First-principles data

With r2SCAN meta-GGA, we obtain for the (20-1) face of Sn3AuSr3 (C2/m) (Sr termination above Sr2Sn) a surface energy σ of 0.47 J/m2.

Calculations on the (10-11) surface of Co2Ni7 (P-31m) (ending in CoNi2 over 3 Ni) with r2SCAN meta-GGA yield a surface energy σ of 2.62 J/m2.